First-principles data

Crystal	Theory	Remark	Log10 of the forward rate constant in s⁻¹ (200 °C)	Log10 of the forward rate constant in s⁻¹ (300 °C)	Log10 of the forward rate constant in s⁻¹ (400 °C)
the reaction Ru(CH2C(CH)CH2)(CO)3* → Ru(CO)3* + CH2C(CH)CH2* on Ru(0001)	harmonic transition-state theory on RPBE//rev-vdW-DF2	a ligand is bound by another atom than usual; only an estimate, as no saddle converged	11.4	11.8	12.1